Vacancy-mediated Y diffusion in IrSi (iridium monosilicide) in Pnma (at an Ir lattice site with a paired Ir vacancy, cell axes ordered b < a < c) was studied in r2SCAN, where its Bader charge of Y (at the transition state) equals 1.74 e, its magnetic moment of Y (at the transition state) equals 0 μB, its relaxation volume (at the transition state) equals 15.6 Å³, its shortest Y-Ir distance (at the transition state) equals 2.80 Å and its shortest Y-Si distance (at the transition state) equals 2.83 Å.
The (Ge_Al + Y_Al) complex in sapphire (alumina) (charge -1, atom: Y with 9 O at 2.05 to 3.07 Å, part of the defect) was studied in r2SCAN, where its Bader charge of Y (ground state) equals 2.17 e.
Ca on Y's site next to Si on Y's site in cubic Y2O3 in Ia-3 (charge 0, on the Y site with 6 O at 2.25 to 2.33 Å) was studied in r2SCAN, where its Bader charge of Y (one atom 4.8 Å from the defect's centre) equals 2.21 e and its Bader charge of Y (one atom 5.9 Å from the defect's centre) equals 2.19 e.
Y migration by the vacancy mechanism in NbN in P-6m2 (on Nb's site, paired with a vacancy of Nb) was studied in r2SCAN, where its Bader charge of Y (at the transition state) equals 1.74 e, its magnetic moment of Y (at the transition state) equals 0 μB, its relaxation volume (at the transition state) equals 3.4 Å³, its shortest Y-N distance (at the transition state) equals 2.27 Å and its shortest Y-Nb distance (at the transition state) equals 2.90 Å.
Within r2SCAN, Y on Ir's site in Ir in Fm-3m is found to have a Bader charge of Y of 1.62 e, a magnetic moment of Y of 0 μB, a relaxation volume of 8.1 Å³ and a shortest Y-Ir distance of 2.78 Å.
The (Y_Ge + Hᵢ) complex in alpha-quartz germanium dioxide in P3₁21 (charge 0, atom: Y with 4 O at 2.07 to 2.30 Å, part of the defect) was studied in r2SCAN, where its Bader charge of Y (ground state) equals 2.25 e.
Within r2SCAN, an extra Y atom in amorphous Ta40W35Si25 (relaxed from the largest voids, mean over sites) (remark: a learned potential made the glass) is found to have a Bader charge of Y (at the easiest hop's saddle) of 1.28 e, a Bader volume of Y (at the easiest hop's saddle) of 14.0 Å³, a magnetic moment of Y (at the easiest hop's saddle) of 0 μB and a distance from Y to its nearest atom (at the easiest hop's saddle) of 2.62 Å.
Within r2SCAN, an extra yttrium atom in phosphosilicate glass with a 1:8 P-to-Si ratio (q = +1, mean over supercells) (remark: the glass is a bond-switching model) is found to have a Bader charge of Y (at the start of migration) of 2.30 e, a net spin moment (at the start of migration) of 0.0 μB, a distance from Y to its nearest atom (at the start of migration) of 2.05 Å and a strain energy of the glass (at the start of migration) of 7.68 eV.
an added Y atom in a-Ru₈₀P₂₀ (seeded in the largest open-volume sites and relaxed, site-averaged) was studied in r2SCAN (remark: a learned potential made the glass), where its Bader charge of Y (at rest) equals 1.64 e, its Bader volume of Y (at rest) equals 12.9 Å³, its magnetic moment of Y (at rest) equals 0 μB and its distance from Y to its nearest atom (at rest) equals 2.73 Å.
The (Si_Hf + Y_Hf) complex in baddeleyite-type hafnium oxide (charge -1, atom: Y with 7 O at 2.13 to 2.38 Å, part of the defect) was studied in r2SCAN, where its Bader charge of Y (ground state) equals 2.24 e.